orthorhombic PtPdSi₂ (Pmn2₁, orthorhombic), (100)-oriented surface, 5.3 Å film; GGA-PBEsol; density of states within about 0.2 eV of the Fermi level: 0.417 states/eV per atom
monoclinic MoAs₂ (C2/m, monoclinic); DFT-LDA; density of states within about 0.2 eV of the Fermi level: 0.373 states/eV per atom
rhombohedral PtAu (R-3m, rhombohedral), (10-10)-oriented surface, 5.7 Å film; GGA-PBE; density of states within about 0.2 eV of the Fermi level: 1.000 states/eV per atom
ScAg, (110) film, about 10 Å thick, with Li for the outermost Sc; GGA-PBEsol; density of states within about 0.2 eV of the Fermi level: 0.542 states/eV per atom